DFT results

At the DFT (PBEsol) level, a RhNb(001) slab [P2/m, no. 10] (18.0 Å thick film) shows a γ$_{surf}$ of 2.4 J/m².
According to PET-OMAD-S (machine-learned potential), an ordered Hg$_{0.5}$Zn$_{0.5}$O(110) slab [I$\bar{4}$2d, no. 122] (3.5 Å thick film) has a γ$_{surf}$ of 0.5 J/m².
According to WC, a TcKRb$_2$O$_4$(100) slab [I$\bar{4}$, no. 82] (6.3 Å thick film) (remark: doubtful: it includes the strain energy of another functional's geometry) has a γ$_{surf}$ of 0.3 J/m².
At the DFT (PBEsol) level, a CrW$_2$(001) slab [I4/mmm, no. 139] (13.7 Å thick film) shows a γ$_{surf}$ of 4.3 J/m².
According to DFT (r2SCAN), a CuWTa$_2$(110) slab [P4/mmm, no. 123] (11.5 Å thick film) has a γ$_{surf}$ of 2.6 J/m².
At the EAM (force field) level, an AlPt$_3$Fe$_2$(010) slab [Cmmm, no. 65] (5.8 Å thick film) shows a γ$_{surf}$ of 2.2 J/m².
At the hybrid DFT (HSE06) level, a Ga$_2$MgGeO$_6$(110) slab [C2/c, no. 15] (12.9 Å thick film) shows a γ$_{surf}$ of 1.0 J/m².
According to DFT (PBEsol), an AlY$_2$(010) slab [Pnma, no. 62] (5.1 Å thick film) has a γ$_{surf}$ of 1.1 J/m².
At the r2SCAN+SOC level, a Mo$_2$WTa$_3$(110) slab [P4/mmm, no. 123] (9.0 Å thick film) shows a γ$_{surf}$ of 3.0 J/m².
At the optB88-vdW level, the (110) surface of ZrAuIn [F-43m] (15.9 Å film) (remark: doubtful: it includes the strain energy of another functional's geometry) shows a γ$_{surf}$ of 1.8 J/m².
According to hybrid DFT (HSE06), an AlPdSrBa(11$\bar{2}$0) slab [R3m, no. 160] (8.8 Å thick film) (remark: doubtful: it includes the strain energy of another functional's geometry) has a γ$_{surf}$ of 0.5 J/m².
At the EAM (force field) level, a Cu$_2$MoTi$_5$(100) slab [I4/mmm, no. 139] (4.4 Å thick film) shows a γ$_{surf}$ of 1.6 J/m².
At the DFT (r2SCAN) level, an AlPdCaSi$_2$(100) slab [I$\bar{4}$m2, no. 119] (8.1 Å thick film) shows a γ$_{surf}$ of 1.2 J/m².
At the DFT (LDA) level, a corundum-type Ga$_2$O$_3$(11$\bar{2}$0) slab (7.5 Å thick film) (remark: doubtful: it includes the strain energy of another functional's geometry) shows a γ$_{surf}$ of 1.8 J/m².
According to PET-OMat-S (machine-learned potential), a Co$_9$WTa$_2$(0001) slab [P$\bar{3}$m1, no. 164] (18.6 Å thick film) has a γ$_{surf}$ of 2.4 J/m².
At the CHGNet 0.3.0 (machine-learned potential) level, an In$_2$Pd$_2$Sc(10$\bar{1}$0) slab [P$\bar{3}$m1, no. 164] (11.8 Å thick film) shows a γ$_{surf}$ of 0.7 J/m².
At the HISS level, a Bi$_2$La$_3$S(11$\bar{2}$0) slab [P$\bar{3}$m1, no. 164] (4.5 Å thick film) (remark: doubtful: it includes the strain energy of another functional's geometry) shows a γ$_{surf}$ of 0.8 J/m².
At the WC level, an Al$_2$CoTi(11$\bar{2}$0) slab [R$\bar{3}$m, no. 166] (8.3 Å thick film) (remark: doubtful: it includes the strain energy of another functional's geometry) shows a γ$_{surf}$ of 1.7 J/m².
At the DFT (PBEsol) level, an Au$_6$Pd$_2$Ta(001) slab [C2/m, no. 12] (12.2 Å thick film) shows a γ$_{surf}$ of 1.3 J/m².
According to DFT (PBEsol), a HfIn$_2$O$_5$(001) slab [Cmcm, no. 63] (10.7 Å thick film) has a γ$_{surf}$ of 1.1 J/m².
According to WC, a Hg$_2$CdS$_3$(100) slab [Imm2, no. 44] (8.3 Å thick film) (remark: doubtful: it includes the strain energy of another functional's geometry) has a γ$_{surf}$ of 0.4 J/m².
According to r2SCAN+rVV10, a Ni$_2$YbP$_2$(100) slab [I4/mmm, no. 139] (9.6 Å thick film) has a γ$_{surf}$ of 1.8 J/m².
According to DFT (PBEsol), the (100) surface of Ba6Mg5Ag [Cmmm] (9.0 Å film) has a γ$_{surf}$ of 0.5 J/m².
According to PET-OMat-S (machine-learned potential), a CuMgCa(100) slab [P4/nmm, no. 129] (12.7 Å thick film) has a γ$_{surf}$ of 0.7 J/m².
At the DFT (PBEsol) level, a Fe$_3$W(111) slab [Pm$\bar{3}$m, no. 221] (6.2 Å thick film) shows a γ$_{surf}$ of 3.1 J/m².
According to PET-OMat-S (machine-learned potential), a Sn$_4$Ni$_3$Pt$_2$(11$\bar{2}$0) slab [P3m1, no. 156] (6.2 Å thick film) has a γ$_{surf}$ of 1.0 J/m².
At the DFT (PBEsol) level, the (100) surface of TaRuRhGa [I-4m2] (6.2 Å film) shows a γ$_{surf}$ of 2.6 J/m².
At the HISS level, a PtZr$_3$N(110) slab [Cmcm, no. 63] (12.8 Å thick film) (remark: doubtful: it includes the strain energy of another functional's geometry) shows a γ$_{surf}$ of 2.2 J/m².
At the SevenNet-0 (machine-learned potential) level, a NbRb$_2$O$_3$F(100) slab [I4mm, no. 107] (4.0 Å thick film) shows a γ$_{surf}$ of 0.4 J/m².
At the SevenNet-l3i5 (machine-learned potential) level, an In$_3$Ag$_7$(110) slab [C2/m, no. 12] (8.1 Å thick film) shows a γ$_{surf}$ of 0.7 J/m².
At the r2SCAN+SOC level, the (110) surface of Nb5Te4 [I4/m] (7.3 Å film) (remark: doubtful: it includes the strain energy of another functional's geometry) shows a γ$_{surf}$ of 0.4 J/m².
At the PET-OMat-S (machine-learned potential) level, a NiIr$_4$(10$\bar{1}$1) slab [R$\bar{3}$m, no. 166] (7.0 Å thick film) shows a γ$_{surf}$ of 2.7 J/m².